crystal  symmetry  case  functional  remark  result
rhombohedral Mo1 O6 W1  R3m  -  PBEsol  without LO-TO splitting  highest-frequency Γ mode without LO–TO splitting 1041 cm^-1
trigonal Hf2 Rh9 Ti1  P-3m1  -  r2SCAN  -  enthalpy of formation -0.74 eV per atom
monoclinic Al1 In3 Sb4  Pm  -  evGW0@r²SCAN  -  calculated minimum direct energy gap 0.788 eV
tetragonal Mg1 Pb1 Y1 Zn2  I-4m2  -  vdW-DF-C09  -  mean atomic volume 21.2 A^3/atom
HfZrCO  R3m  -  vdW-DF-cx  -  average DOS within approximately ±0.2 eV of the Fermi level 0.121 states/eV per atom
SrLuO4  Cm  -  r2SCAN  doubtful: a missing or small moment may come from starting with too little spin, or none; without LO-TO splitting  highest-frequency Γ mode without LO–TO splitting 1026 cm^-1
Sr5AsP7  Cm  -  r2SCAN  -  calculated density 3.550 g/cm^3; mean nearest-neighbour distance 2.528 Å; a 7.291 Å; unit-cell edge length b 12.49 Å; c-axis length 7.883 Å; lattice parameter β (conventional cell) 108.1 °
orthorhombic Mo1 Si1 Ta1  Fmmm  -  PBEsol  -  mean atomic volume 15.0 A^3/atom
rhombohedral Cu3 Pt1 Ta2  R-3m  -  r²SCAN+SOC  -  average DOS within approximately ±0.2 eV of the Fermi level 0.878 states/eV per atom
hexagonal Al2 Cu1 Ir1  P63mc  -  MACE-MPA-0 (machine-learned potential)  -  Hill shear modulus 57.60 GPa; E_Hill 153.0 GPa; C11 264.9 GPa; C12 113.8 GPa; C13 87.17 GPa; C33 234.0 GPa
Y3PdZn2  P-3m1  -  r2SCAN  -  lowest ω_opt(Γ) (< 0 if imaginary) 57.92 cm^-1
rhombohedral Mg1 Se3 Te2 Zn4  R3m  +2% biaxial strain parallel to (0001), zero out-of-plane strain  HSE06  -  calculated minimum direct energy gap 1.494 eV; E_strained − E_unstrained 7.537 meV atom⁻¹; average in-plane normal stress (+ tensile, − compressive) 2.200 GPa